Simulation summary

We ran r2SCAN molecular dynamics on one impact of a neutral 25 eV Ar atom on bare Ge(100), with buckled dimers (p(2×2)) (incident along the normal, on a line that passes 1.00 Å from Ge 1.6 Å below the top and 1.57 Å from Ge 3.0 Å below the top, slab at 0 K, depths below the host's highest atom, negative above it) (remark: one trajectory, not a mean) and found that its depth of the incident particle at 1.2 fs is -2.62 Å, its depth of the incident particle at 7.1 fs is -1.97 Å, its depth of the incident particle at 13 fs is -1.32 Å, its depth of the incident particle at 19 fs is -0.67 Å, its depth of the incident particle at 25.4 fs is -0.03 Å and its depth of the incident particle at 32.9 fs is 0.58 Å.

We ran r2SCAN molecular dynamics on one impact of a neutral 50 eV Ar atom on p(2×2) buckled-dimer model of the bare Si<sub>0.5</sub>Ge<sub>0.5</sub>(100) surface (incidence ⊥ surface, top-layer Ge 0.80 Å off the incident axis, another Ge 1.81 Å off it at depth 1.5 Å, slab T = 0 K, depth from the top host atom (+ below, − above)) (remark: one trajectory, not a mean) and found that its depth of the incident particle at 0.8 fs is -3.77 Å, its depth of the incident particle at 5 fs is -3.12 Å, its depth of the incident particle at 9.2 fs is -2.47 Å, its depth of the incident particle at 13.5 fs is -1.82 Å, its depth of the incident particle at 18 fs is -1.18 Å and its depth of the incident particle at 20.2 fs is -0.94 Å.

We ran r2SCAN molecular dynamics on one impact of a neutral 5 eV H atom on rearranged NH<sub>2</sub>/NH-functionalized a-Si<sub>3</sub>N<sub>4</sub> surface (normal impact, aimed 0.1 Å from the top Si atom, perpendicular distances of the path 0.60 Å to H 0.7 Å above the top and 0.66 Å to N level with the top, slab temperature 0 K, depth zero at the host's highest atom, positive into the slab, negative above) (remark: one trajectory, not a mean; a learned potential made the glass) and found that its depth of the incident particle at 0.3 fs is -3.49 Å, its depth of the incident particle at 2.3 fs is -2.86 Å, its depth of the incident particle at 4.4 fs is -2.23 Å, its depth of the incident particle at 6.4 fs is -1.61 Å, its depth of the incident particle at 8.5 fs is -1.08 Å and its depth of the incident particle at 8.9 fs is -1.00 Å.

We ran r2SCAN molecular dynamics on one impact of a neutral 15 eV Ar atom on chlorinated m-HfO<sub>2</sub>(-111) with 2.3 terminal Cl and 6.9 bridging Cl per nm² (incident along the normal, aimed at a point 0.1 Å from the highest Hf atom, on a line that passes 0.10 Å from Hf at the top and 1.27 Å from O 1.5 Å below the top, slab at 0 K, depths below the host's highest atom, negative above it) (remark: one trajectory, not a mean) and found that its depth of the incident particle at 1.3 fs is -4.79 Å, its depth of the incident particle at 8.9 fs is -4.14 Å, its depth of the incident particle at 16.6 fs is -3.49 Å, its depth of the incident particle at 24.3 fs is -2.86 Å, its depth of the incident particle at 34.3 fs is -2.16 Å and its depth of the incident particle at 44.2 fs is -1.75 Å.

We ran r2SCAN molecular dynamics on one impact of a neutral 25 eV Ar atom on HCl-dosed α-quartz SiO<sub>2</sub>(0001) (9.7 geminal silanols nm⁻², 5.6 HCl nm⁻²) (impinging along the normal, aimed 0.1 Å from the highest Si, with the line 1.22 Å from an Cl atom 0.6 Å over the top and 0.10 Å from an Si atom 1.1 Å under the top, surface at 0 K, depths below the host's highest atom (above it negative)) (remark: one trajectory, not a mean) and found that its depth of the incident particle at 1.2 fs is -4.02 Å, its depth of the incident particle at 7.1 fs is -3.37 Å, its depth of the incident particle at 13 fs is -2.72 Å, its depth of the incident particle at 19 fs is -2.10 Å, its depth of the incident particle at 24.1 fs is -1.64 Å and its depth of the incident particle at 26.9 fs is -1.43 Å.